GaP, Ge_P defect, charge 0, spin 1/2, about C1 symmetry, nucleus: P with 4 Ga at 2.36 to 2.39 Å, 3.8 Å from the atom with the most spin | PBEsol on HSE06 geometries (remark: sensitive to the k-mesh; the isotropic part lacks core polarization; in a test radical the isotropic part was over 25% off the all-electron value) | ³¹P Fermi contact hyperfine constant: 25.8 MHz | dipolar ³¹P hyperfine coupling T (A∥ = A_iso + 2T): 19.0 MHz